formula, symmetry, case, theory, remark, result
Ge2Sb2S5, -, two-dimensional crystal, DFT-r2SCAN, doubtful: it includes the strain energy of another functional's geometry, formation enthalpy -0.21 eV atom⁻¹
Sc4AlN5, C2/m, -, DFT (LDA), -, atomic volume 10.4 Å³ per atom
Sn2SiGe3N8, Cm, -, DFT-PBEsol, -, atomic volume 10.8 Å³ per atom
PbSiGe2, R3m, +1.6% uniaxial strain along [0001], DFT-PBEsol, -, atomic volume 26.5 Å³ per atom
zinc-blende SnGe, -, -, DFT-PBE, -, G_Hill 29.08 GPa; Hill-averaged Young's modulus 71.96 GPa; total energy per atom referenced to the wurtzite (B4) structure -16.62 meV atom⁻¹; VRH Poisson's ratio 0.237; H_V (empirical estimate) 4.392 GPa; isotropic aggregate V_P 3.992 km s⁻¹
Sc2PbHfO6, R-3, at 3 GPa, rSCAN, -, reciprocal of the direction-averaged inverse hole effective mass 2.385 mₑ
MgGeO3, C2/m, -1.5% biaxial strain in the (001) plane, DFT-PBEsol, -, electron band mass 0.32 mₑ
ScAlN2, P4/mmm, +1.2% biaxial strain in the (100) plane, DFT-PBEsol, -, atomic volume 10.1 Å³ per atom
Ru2Ir2Co, R3m, +1.5% uniaxial strain along [0001], BLYP, -, density of electronic states g(E) within roughly 0.2 eV on either side of the Fermi level 1.131 states/eV per atom; spin polarization near the Fermi level -9.63 %; largest atomic spin magnetic moment 1.346 μ_B
CdMnSe2, Pm, +2% biaxial strain in the (100) plane, DFT (LDA), -, theoretical bandgap 0.78 eV
La3FeAl2O9, P4/mmm, +1% uniaxial strain along [001], DFT-PBEsol, -, "density of electronic states g(E) within roughly 0.4 eV on either side of the Fermi level 0.181 states/eV per atom; spin polarization near the Fermi level -54.87 %; largest atomic spin magnetic moment 2.222 μ_B; strain energy per atom 0.901 meV atom⁻¹; σ (uniaxial, tension positive) 2.843 GPa"
W4Ag, Fmmm, +2.4% biaxial strain in the (001) plane, DFT-PBE, -, density of electronic states g(E) within roughly 0.2 eV on either side of the Fermi level 0.584 states/eV per atom; strain energy per atom 26.04 meV atom⁻¹; half-trace of the in-plane stress tensor (compression negative) 10.04 GPa
GaNbSe4, P2/m, "+1.6% biaxial strain in the (100) plane, other dimensions held", DFT-PBEsol, -, density of electronic states g(E) within roughly 0.2 eV on either side of the Fermi level 0.378 states/eV per atom
TaHf2NbSi4, Pmmm, -, DFT-PBEsol, -, formation enthalpy -0.43 eV atom⁻¹
GeSc2TeS3, Imm2, -, DFT (LDA), -, a-axis lattice constant 5.332 Å; b-axis lattice constant 5.379 Å; c-axis length 10.36 Å; volumetric mass density 4.318 g/cc; average distance from each atom to its closest neighbor 2.462 Å; shortest bond length from Te to its first coordination sphere 2.716 Å
Ce2TiO6, P-3m1, -, r2SCAN+rVV10, doubtful: it includes the strain energy of another functional's geometry, formation enthalpy -3.53 eV atom⁻¹